## outward diffusive transport of nitrogen at the stepped (321)-oriented Mo surface, surface coverage of 10.8 N atoms per nm², 6 per supercell, most weakly adsorbed atom going from its most favorable site no deeper than 2.15 Å to its most favorable surface site, the rest left on the surface
rev-vdW-DF2 + harmonic transition-state theory results
remark: not checked against measurements; metastable, as a structure with another adatom moved lies lower; a whole plane shifted sideways, so it may depend on the slab's size
log10 of the rate constant in s⁻¹ (200 °C): -0.8
log10 of the rate constant in s⁻¹ (300 °C): 1.6
log10 of the rate constant in s⁻¹ (400 °C): 3.3

## inward F diffusion at Rh(110), F at 1.6 at./nm², from its strongest binding site on the surface to its strongest within 2.15 Å below it
r²SCAN+rVV10 + harmonic transition-state theory on rescaled rev-vdW-DF2 geometries and vibrations results
remark: not checked against measurements; the saddle leads to a state with a displaced host atom
log10 of the rate constant in s⁻¹ (200 °C): -37.6
log10 of the rate constant in s⁻¹ (300 °C): -28.9
log10 of the rate constant in s⁻¹ (400 °C): -22.7

## inward diffusion of C at the Sc-terminated ScSi(010) surface, axes c < a < b, 1.7 C atoms/nm², from its most stable site up to 2.15 Å deep to that 2.15 to 4.3 Å deep
rev-vdW-DF2 + harmonic transition-state theory results
remark: not checked against measurements; a host atom moved far off its site
log10 of the rate constant in s⁻¹ (200 °C): -5.2
log10 of the rate constant in s⁻¹ (300 °C): -2.1
log10 of the rate constant in s⁻¹ (400 °C): 0.0

## near-surface P out-diffusion in Cu(100), 1.7 P·nm⁻², most stable 2.15–4.3 Å subsurface site → most stable surface site
rev-vdW-DF2 + harmonic transition-state theory results
remark: not checked against measurements; the saddle leads to a state with a displaced host atom
log10 of the rate constant in s⁻¹ (200 °C): 10.7
log10 of the rate constant in s⁻¹ (300 °C): 11.1
log10 of the rate constant in s⁻¹ (400 °C): 11.3

## migration of atomic fluorine out toward the Al-terminated (001) face of θ-phase CuAl<sub>2</sub>, 1.4 F/nm², subsurface (≤ 2.15 Å deep) → surface, most stable site of each
RPBE + harmonic transition-state theory on rescaled rev-vdW-DF2 geometries and vibrations results
remark: not checked against measurements
log10 of the rate constant in s⁻¹ (200 °C): 6.2
log10 of the rate constant in s⁻¹ (300 °C): 7.4
log10 of the rate constant in s⁻¹ (400 °C): 8.3

## amorphous SiO_x network with stoichiometry x = 1.75 (represented by Si<sub>40</sub>O<sub>70</sub>), reaction Si-Si + H2 → Si-H + H-Si of one molecule with one Si-Si bond, at one 2.33 Å bond picked for a low transition state and as typical, with the attacked Si bonded to 3 O and 1 Si, and the leaving Si to 2 O and 2 Si at angles of 103°, 113° and 114° to the bond
transition-state theory on r²SCAN+rVV10 results
remark: not checked against measurements; the glass is a bond-switching model; other bonds change too; may be several orders of magnitude too high; no tunnelling or back reaction
log10 of the rate constant in s⁻¹ (once the molecule is beside the bond, 25 °C): -30.4
log10 of the rate per bond in s⁻¹ (in equilibrium with the gas at 1 bar, 25 °C): -32.9

## outward H diffusion at the Si-terminated h-MoSi<sub>2</sub>(10-11) surface, H overlayer of 9.8 nm⁻² (7/cell), least-bound adatom moving from its lowest-energy site at 2.15–4.3 Å depth to its lowest-energy site at ≤ 2.15 Å, the rest remaining on the surface, no tunnelling correction
r²SCAN+rVV10 + harmonic transition-state theory on rescaled rev-vdW-DF2 geometries and vibrations results
remark: not checked against measurements
log10 of the rate constant in s⁻¹ (200 °C): 8.8
log10 of the rate constant in s⁻¹ (300 °C): 9.6
log10 of the rate constant in s⁻¹ (400 °C): 10.2

## a-Zr<sub>2</sub>Al<sub>2</sub>O<sub>7</sub>, reaction Zr-O + H2 → Zr-H + H-O of one molecule with one Zr-O bond, one site picked for a low TS, d(Zr–O) = 2.12 Å, CN(attacked Zr) = 6 O, CN(leaving O) = 2 Al + 1 Zr, angles to the bond at O = 108°, 130°
transition-state theory on r²SCAN+rVV10 results
remark: not checked against measurements; a learned potential made the glass; the search is unsure in glasses with a metal; rough, as the saddle's unstable mode wasn't resolved; the attacked bond doesn't fully break; no tunnelling or back reaction
log10 of the rate constant in s⁻¹ (once the molecule is beside the bond, 400 °C): 7.4
log10 of the rate per bond in s⁻¹ (in equilibrium with the gas at 1 bar, 400 °C): -2.7
log10 of the rate constant in s⁻¹ (once the molecule is beside the bond, 900 °C): 9.6
log10 of the rate per bond in s⁻¹ (in equilibrium with the gas at 1 bar, 900 °C): 1.1

## amorphous SiOCN network in which 11% of the atoms are hydrogen (simulation cell Si<sub>40</sub>O<sub>40</sub>N<sub>18</sub>C<sub>10</sub>H<sub>14</sub>), reaction Si-O + HBr → Si-Br + H-O of one molecule with one Si-O bond, single site chosen for low product energy, bond length: 1.67 Å, attacked Si coordination: 3 O + 1 C, leaving O coordination: 2 Si, bond angle at that O: 153°
transition-state theory on r²SCAN+rVV10 results
remark: not checked against measurements; the glass is a bond-switching model; may be several orders of magnitude too high; rough, as the saddle's unstable mode wasn't resolved; no tunnelling or back reaction
log10 of the rate constant in s⁻¹ (once the molecule is beside the bond, 25 °C): -15.3
log10 of the rate per bond in s⁻¹ (in equilibrium with the gas at 1 bar, 25 °C): -15.3

## S diffusion into the Si-terminated Mo<sub>3</sub>Si(110) surface, 1.5 S/nm², most stable site at depth ≤ 2.15 Å → most stable site at 2.15–4.3 Å depth
rev-vdW-DF2 + harmonic transition-state theory results
remark: not checked against measurements; a host atom moved far off its site; metastable, as a structure with a displaced host atom lies lower
log10 of the rate constant in s⁻¹ (200 °C): -14.6
log10 of the rate constant in s⁻¹ (300 °C): -9.9
log10 of the rate constant in s⁻¹ (400 °C): -6.6

## C penetration into C49-TiSi<sub>2</sub> through its Si-terminated (021) surface, axes a < c < b, 1.2 C atoms/nm², from its most stable site on the surface to that up to 2.37 Å deep
BEEF-vdW + harmonic transition-state theory on rescaled rev-vdW-DF2 geometries and vibrations results
remark: not checked against measurements; the real surface would probably be partly covered by its own adatoms
log10 of the rate constant in s⁻¹ (200 °C): -3.9
log10 of the rate constant in s⁻¹ (300 °C): -1.0
log10 of the rate constant in s⁻¹ (400 °C): 1.1

## outward diffusion of O at the Ti(0001) surface, 1.9 O atoms/nm², from its most stable site 2.15 to 4.3 Å deep to that up to 2.15 Å deep
r²SCAN+rVV10 + harmonic transition-state theory on rescaled rev-vdW-DF2 geometries and vibrations results
remark: the same calculation in rev-vdW-DF2 missed its lab check; magnetic, but relaxed without spin; a lower route may have been missed
log10 of the rate constant in s⁻¹ (200 °C): -11.5
log10 of the rate constant in s⁻¹ (300 °C): -7.2
log10 of the rate constant in s⁻¹ (400 °C): -4.2

## a-Hf<sub>2</sub>Si<sub>2</sub>O<sub>5</sub>N<sub>2</sub>, reaction Si-N + H2 → Si-H + H-N of one molecule with one Si-N bond, for a single 1.78 Å bond selected for a low-lying final state, target Si attached to 3 O and 1 N, leaving N 3-fold coordinated by Si at 116° and 120° to the bond
transition-state theory on r²SCAN+rVV10 results
remark: not checked against measurements; a learned potential made the glass; the search is unsure in glasses with a metal; no tunnelling or back reaction
log10 of the rate constant in s⁻¹ (once the molecule is beside the bond, 400 °C): 3.7
log10 of the rate per bond in s⁻¹ (in equilibrium with the gas at 1 bar, 400 °C): -5.3
log10 of the rate constant in s⁻¹ (once the molecule is beside the bond, 900 °C): 7.2
log10 of the rate per bond in s⁻¹ (in equilibrium with the gas at 1 bar, 900 °C): -0.3

## B diffusion into the Si-terminated ZrSi<sub>2</sub>(021) surface, c < a < b setting, B at 1.6 nm⁻², most stable surface site → most stable subsurface site ≤ 2.58 Å deep
r²SCAN+rVV10 + harmonic transition-state theory on rescaled rev-vdW-DF2 geometries and vibrations results
remark: not checked against measurements; the saddle leads to a state with a displaced host atom
log10 of the rate constant in s⁻¹ (200 °C): -1.8
log10 of the rate constant in s⁻¹ (300 °C): 0.8
log10 of the rate constant in s⁻¹ (400 °C): 2.7

## inward migration of oxygen at the stepped (10-15) surface of ruthenium, O overlayer of areal density 14.8 nm⁻² (15 atoms per cell), most weakly held atom penetrating from its optimal site no more than 2.15 Å beneath the surface to its optimal site 2.15 to 4.3 Å beneath it, remainder left adsorbed
r²SCAN+rVV10 + harmonic transition-state theory on rescaled rev-vdW-DF2 geometries and vibrations results
remark: not checked against measurements
log10 of the rate constant in s⁻¹ (200 °C): -15.3
log10 of the rate constant in s⁻¹ (300 °C): -10.4
log10 of the rate constant in s⁻¹ (400 °C): -6.9

## a-GeSe<sub>2</sub>, reaction Se-Se + HCl → Se-Cl + H-Se of one molecule with one Se-Se bond, at one typical 2.35 Å bond, attacked Se bonded to 1 Se and 1 Ge, leaving Se bonded to 1 Se and 1 Ge at 99° to the bond
transition-state theory on r²SCAN+rVV10 results
remark: not checked against measurements; a learned potential made the glass; other bonds change too; may be several orders of magnitude too high; rough, as the saddle's unstable mode wasn't resolved; no tunnelling or back reaction
log10 of the rate constant in s⁻¹ (once the molecule is beside the bond, 25 °C): -15.7
log10 of the rate per bond in s⁻¹ (in equilibrium with the gas at 1 bar, 25 °C): -15.9

## a-SiC:H (42 at.% H, Si<sub>40</sub>C<sub>44</sub>H<sub>60</sub>), reaction Si-Si + CH3OH → Si-OCH3 + H-Si of one molecule with one Si-Si bond, 2.4 Å bond (chosen for low TS and low product), Si attacked with 3 C and 1 Si neighbours, leaving Si with 3 C and 1 Si neighbours at 96°, 101° and 118° to the bond
transition-state theory on r²SCAN+rVV10 results
remark: not checked against measurements; the glass is a bond-switching model; may be several orders of magnitude too high; no tunnelling or back reaction
log10 of the rate constant in s⁻¹ (once the molecule is beside the bond, 25 °C): -13.8
log10 of the rate per bond in s⁻¹ (in equilibrium with the gas at 1 bar, 25 °C): -14.6

## inward N diffusion at W(110), 10.5 N/nm² (6/cell), weakest-bound adatom, surface → subsurface (≤ 2.15 Å deep), most stable site of each, rest on the surface
rev-vdW-DF2 + harmonic transition-state theory results
remark: not checked against measurements; the saddle leads to a state with another adatom moved
log10 of the rate constant in s⁻¹ (200 °C): -5.4
log10 of the rate constant in s⁻¹ (300 °C): -2.2
log10 of the rate constant in s⁻¹ (400 °C): 0.0

## a-La<sub>2</sub>Si<sub>2</sub>O<sub>7</sub>, reaction La-O + H2 → La-H + H-O of one molecule with one La-O bond, one scissile bond of 2.36 Å chosen for a low-energy transition state and product, 7 O around the attacked La, 3 La around the leaving O at 109° and 110° to the scissile bond
transition-state theory on r²SCAN+rVV10 results
remark: not checked against measurements; a learned potential made the glass; may be several orders of magnitude too high; the search is unsure in glasses with a metal; includes the molecule's move from another atom, where it may react more easily; the attacked bond doesn't fully break; no tunnelling or back reaction
log10 of the rate constant in s⁻¹ (once the molecule is beside the bond, 25 °C): 8.7

## H<sub>12</sub>Si<sub>108</sub> model of a-Si:H with 10% H, reaction Si-H + HCl → Si-Cl + H2 of one molecule with one Si-H bond, one typical site, bond length 1.5 Å, first shell of attacked Si: H 1.50 Å, Si 2.33 Å, Si 2.35 Å, Si 2.48 Å, first shell of leaving H: 1 Si
transition-state theory on r²SCAN+rVV10 results
remark: not checked against measurements; a learned potential made the glass; may be several orders of magnitude too high; no tunnelling or back reaction
log10 of the rate constant in s⁻¹ (once the molecule is beside the bond, 25 °C): 8.6

## H migration (outward) at Al<sub>3</sub>Ta(110) (Al termination), H coverage 1.4 atoms/nm², from the most stable site at 2.15–5 Å depth to the most stable subsurface site up to 2.15 Å deep, tunneling neglected
r²SCAN+rVV10 + harmonic transition-state theory on rescaled rev-vdW-DF2 geometries and vibrations results
remark: not checked against measurements
log10 of the rate constant in s⁻¹ (200 °C): 8.9
log10 of the rate constant in s⁻¹ (300 °C): 9.6
log10 of the rate constant in s⁻¹ (400 °C): 10.1

## outward diffusion of B at the Si/Ti-terminated Ti5Si3(0001) surface, 2.1 B atoms/nm², from its most stable site 2.15 to 4.3 Å deep to that up to 2.15 Å deep
rev-vdW-DF2 + harmonic transition-state theory results
remark: not checked against measurements
log10 of the rate constant in s⁻¹ (200 °C): -20.1
log10 of the rate constant in s⁻¹ (300 °C): -14.3
log10 of the rate constant in s⁻¹ (400 °C): -10.2

## Cl diffusion into the Si-terminated PtSi(011) surface, axes b < a < c, 1.3 Cl atoms/nm², from its most stable site on the surface to that 2.37 to 4.73 Å deep
r²SCAN+rVV10 + harmonic transition-state theory on rescaled rev-vdW-DF2 geometries and vibrations results
remark: not checked against measurements; rough, as the saddle is mainly a motion of other atoms; the saddle leads to a state with a displaced host atom
log10 of the rate constant in s⁻¹ (200 °C): -65.6
log10 of the rate constant in s⁻¹ (300 °C): -52.1
log10 of the rate constant in s⁻¹ (400 °C): -42.6